{"formula": "Ag1 Sn1 Sr1", "sg": "P6_3/mmc", "xc": "r2SCAN+rVV10", "highest plasma frequency of any direction [eV]": 4.04, "difference between the highest and the lowest plasma frequency [eV]": 0.18}
{"formula": "H1 Pb1 Sr1 Tl5", "sg": "P4/nmm", "xc": "r2SCAN+rVV10", "highest plasma frequency of any direction [eV]": 6.07, "difference between the highest and the lowest plasma frequency [eV]": 5.00}
{"formula": "Ag1 Au7 Co1 Cu2 O2", "sg": "R3m", "xc": "r2SCAN+rVV10", "highest plasma frequency of any direction [eV]": 7.79, "difference between the highest and the lowest plasma frequency [eV]": 6.49}
{"formula": "Y3RuI3", "sg": "P21/m", "xc": "r2SCAN+rVV10", "highest plasma frequency of any direction [eV]": 1.33, "ratio of the middle to the lowest plasma frequency": 1.2}
{"formula": "B1 C1 Mo1 Ti1", "sg": "Cmcm", "xc": "r2SCAN+rVV10", "highest plasma frequency of any direction [eV]": 4.84, "difference between the highest and the lowest plasma frequency [eV]": 0.80}
{"formula": "Te4 Ti3", "sg": "P6_3/m", "xc": "r2SCAN+rVV10", "highest plasma frequency of any direction [eV]": 1.94, "ratio of the highest to the lowest plasma frequency": 1.96}
{"formula": "B3 Ni1 Ti1 W2", "sg": "Cmc2_1", "xc": "r2SCAN+rVV10", "highest plasma frequency of any direction [eV]": 3.73, "ratio of the highest to the lowest plasma frequency": 1.35}
{"formula": "CdGa6Al", "sg": "Pm", "xc": "r2SCAN+rVV10", "highest plasma frequency of any direction [eV]": 6.52, "difference between the highest and the lowest plasma frequency [eV]": 3.85}
{"formula": "I3 Ir1 Y3", "sg": "P2_1/m", "xc": "r2SCAN+rVV10", "highest plasma frequency of any direction [eV]": 2.19, "ratio of the middle to the lowest plasma frequency": 3.8}
{"formula": "H1 La1", "sg": "P4_2/mmc", "xc": "r2SCAN+rVV10", "highest plasma frequency of any direction [eV]": 3.90, "difference between the highest and the lowest plasma frequency [eV]": 0.36}
{"formula": "Ca5Pt3Au2As5", "sg": "P-6m2", "xc": "r2SCAN+rVV10", "highest plasma frequency of any direction [eV]": 4.99, "difference between the highest and the lowest plasma frequency [eV]": 3.72}
{"formula": "B1 Cl2 Nb2", "sg": "P-3m1", "xc": "r2SCAN+rVV10", "highest plasma frequency of any direction [eV]": 4.85, "difference between the highest and the lowest plasma frequency [eV]": 4.27}